- O vacancy with added F near the interface of SiO2 on Si0.75Ge0.25(001) strained to Si, 0.4 Å from interface 1 on the amorphous SiO2 side: r2SCAN (remark: one site in one model; one charge is only metastable; its depth differs with its charge; the same calculation in HSE06 missed its lab check) 0/-1 trap level above the Si0.75Ge0.25 valence band edge 0.67 eV